Calculated properties

At the r²SCAN+rVV10 level, RbTlThCl6 (space group P-31c) shows a number of 4p electrons per rubidium atom in filled states of 6.0, an occupied Rb 4p band center relative to the valence band maximum of -8.85 eV, a number of 6s electrons per thallium atom in filled states of 2.0, an occupied Tl 6s band center relative to the valence band maximum of -2.72 eV, a number of 6p electrons per thallium atom in filled states of 0.7 and a number of 6d electrons per thorium atom in filled states of 2.0.
At the r²SCAN+rVV10 level, Rb11O5I (space group C2/m, no. 12) shows a nearest-neighbour Rb–O distance of 2.60 Å and a nearest-neighbour Rb–I distance of 3.67 Å.
At the HSE06 level, BaV2O5 (space group Pmmn, no. 59) shows a magnitude of the largest V magnetic moment within atomic spheres of 0.71 μB.
At the HSE06 level, Cs2KMo3F12 (space group R-3m, no. 166) shows a magnitude of the largest Mo magnetic moment within atomic spheres of 1.69 μB.